According to r2SCAN+rVV10, Cs2SnTe4 (P-1) has a net spin moment of 0.0 μ_B/atom. At the r2SCANh level, CdAl31As31Po (R3m) shows a net spin moment of 0.0 μ_B/atom. At the r²SCAN level, the Co-Ru-Os-Ga compound Co4Ru2OsGa5 (P4/mmm) shows a net spin moment of 0.0 μ_B/atom. At the r2SCAN+rVV10 level, BaAc3SbTe3 (P4/mmm) shows a net spin moment of 0.0 μ_B/atom.